Computed values

Formula; Symmetry; Theory; Remark; Highest zone-center phonon frequency [cm-1]
HfLuNO2; Pmma; MACE-MPA-0 (machine-learned potential); without LO-TO splitting; 989
STeZn2; P3m1; GGA-PBE; without LO-TO splitting; 280